Computed values

crystal  space group  system  theory  quadrupole splitting (Au) [mm/s]  field gradient Vzz (Au) [×10²¹ V/m²]  field gradient's asymmetry (Au)
AuBr<sub>5</sub>Rb<sub>6</sub>  C2/m  197Au Mössbauer spectroscopy  r²SCAN+rVV10  0.00  -0.042  0.31